mercury rhenium chloride HgReCl6 [No. 148], (2-1-13) surface plane by r²SCAN+rVV10 (remark: may be polar) → E_surf 0.37 J/m2
Ba2Ca3O5 [I4/mmm] by r²SCAN → calculated lowest direct bandgap 2.54 eV
gadolinium tantalum oxide Gd2TaO5 [No. 2] by r²SCAN → crystal density 8.74 g/cc, formation energy with respect to competing phases 31 meV atom⁻¹, E_coh 7.27 eV/atom
Y-Mn-Ni-Ga compound Y6Mn3Ni7Ga2 [No. 12], (11-2) surface plane by r²SCAN (remark: perhaps lowered by a distortion) → E_surf 1.43 J/m2